Calculated properties

| crystal | space group | case | theory | volume per atom [Å^3/atom] |
|---|---|---|---|---|
| Ni6VTiSc4 | C2/m | pressurized to 10 GPa | GGA-PBEsol | 13.5 |